LaYP2 (P4/mmm), neutral P vacancy (next to 2 La and 4 Y), 32-atom cell, from the pure elements | LDA (remark: doubtful: it includes the strain energy of another functional's geometry) | formation energy E_f 3.16 eV
triclinic HgSnS (P-1), neutral native sulfur interstitial (S(i)), 36-atom cell, from the pure elements | BLYP (remark: doubtful: it includes the strain energy of another functional's geometry) | formation energy E_f 1.16 eV
In4Ga3Te6Se (P-1), neutral Se-on-In antisite (next to 1 Se and 5 Te), 28-atom cell, from the pure elements | PBEsol | formation energy E_f 0.79 eV
rhombohedral In5AlAs6 (R3), neutral arsenic vacancy (VAs) (site 4 of 4), 48-atom cell, from the pure elements | TM (remark: doubtful: it includes the strain energy of another functional's geometry) | formation energy E_f 2.59 eV
monoclinic In5Ga3N8 (Pm), neutral gallium-on-indium antisite defect (GaIn) (site 3 of 5), 32-atom cell, from the pure elements | PBEsol | formation energy E_f -0.82 eV
hexagonal BaPdP (P-6m2), neutral barium vacancy (VBa), 24-atom cell, from the pure elements | PBEsol | formation energy E_f 4.26 eV
cubic Mg7TiH16 (Fm-3m), neutral magnesium vacancy (VMg) (site 2 of 2), 24-atom cell, from the pure elements | SevenNet-0 (machine-learned potential) | formation energy E_f 0.70 eV
hexagonal Fe3GaSn2 (P6/mmm), neutral gallium-on-iron antisite defect (GaFe), 36-atom cell, from the pure elements | MACE-MPA-0 (machine-learned potential) | formation energy E_f 0.33 eV
trigonal Ba3Sc2HfO9 (P-3m1), neutral barium vacancy (VBa) (site 1 of 2), 30-atom cell, from the pure elements | r²SCAN | formation energy E_f 10.34 eV
Pb4SeTe3 (Cmmm), neutral Pb vacancy (next to 2 Se and 4 Te), 32-atom cell, from the pure elements | LDA (remark: doubtful: it includes the strain energy of another functional's geometry) | formation energy E_f 2.34 eV
Sc6SiAs2Se3 (C2/m), neutral Se vacancy (site 1 of 2), 36-atom cell, from the pure elements | HSE06 (remark: doubtful: it includes the strain energy of another functional's geometry) | formation energy E_f 4.30 eV
orthorhombic Fe14GaGe (Cmmm), neutral iron vacancy (VFe) (site 1 of 6), 32-atom cell, from the pure elements | r²SCAN | formation energy E_f 2.07 eV
monoclinic Pt5Ag7 (Pm), neutral platinum vacancy (VPt) (site 1 of 5), 36-atom cell, Ag-rich | r2SCAN+SOC (remark: doubtful: it includes the strain energy of another functional's geometry) | formation energy E_f 1.39 eV
tetragonal RhAu2Zn3 (P4/mmm), neutral zinc vacancy (VZn) (14-fold site), 24-atom cell, from the pure elements | AM05 (remark: doubtful: it includes the strain energy of another functional's geometry) | formation energy E_f 1.63 eV
rhombohedral HfTi6Sn4 (R-3m), neutral titanium-on-hafnium antisite defect (TiHf), 44-atom cell, from the pure elements | HSE06 (remark: doubtful: it includes the strain energy of another functional's geometry) | formation energy E_f 0.57 eV
HfCoAl (P31m), neutral Hf-on-Al antisite, 27-atom cell, from the pure elements | HSE06 (remark: doubtful: it includes the strain energy of another functional's geometry) | formation energy E_f 1.35 eV